crystal & case & functional & remark & result \\
\hline
the reaction HCHO* → HCO* + H* on Rh(111) precovered with 6.0 Cl per nm² & 1.01 nm² cell & rev-vdW-DF2 & - & length of the breaking C-H bond in the transition state 1.44 Å; TS imaginary mode frequency with a frozen slab (absolute value) 483 cm⁻¹; q_ads(TS), net Bader charge -0.29 e; zero-point vibrational energy correction to the forward reaction barrier -0.12 eV \\
the reaction chd* → cyclo[CH2CHCHCHCHCH]* + H* on Mo(110) precovered with 2.3 (EtCp) per nm² & 1.75 nm² cell, chd: 1,3-cyclohexadiene & harmonic transition-state theory on optB88-vdW//rev-vdW-DF2 & the same calculation in rev-vdW-DF2 missed its lab check on clean surfaces' barriers; any barrier to entering the layer is left out; may be too fast, as any rise to the separated fragments isn't counted & decadic logarithm of the reactive sticking coefficient at 300 °C in the absence of blocking by the layer 0.0 \\
a-InGaZnO4 & reaction In-O + H2S → In-SH + H-O of one molecule with one In-O bond, at one 2.23 Å bond picked for a low transition state, with the attacked In bonded to 6 O, and the leaving O to 1 Ga, 2 Zn and 1 In at angles of 95°, 123° and 126° to the bond & PBE0-D3(BJ) on r2SCAN+rVV10 geometries & the same calculation in r2SCAN+rVV10 missed its lab check on reaction energies; a learned potential made the glass; other bonds change too; the search is unsure in glasses with a metal; the molecule falls apart with no barrier & ΔrE relative to the infinitely separated molecule and glass, negative if exoergic -0.06 eV \\
amorphous In-Zn oxide (In:Zn = 1:5) & O atom (bonded to 1 In and 3 Zn; 3.21 Å from the defect) at an O vacancy (charge +2; the missing O was bonded to 2 In and 2 Zn; nearest metals Zn at 2.0 Å, In at 2.4 Å, Zn at 2.6 Å, In at 2.9 Å and Zn at 3.3 Å) & HSE06 on r2SCAN geometries & such values missed their lab check; a learned potential made the glass & nuclear quadrupole coupling constant C_Q of ¹⁷O 2.31 MHz \\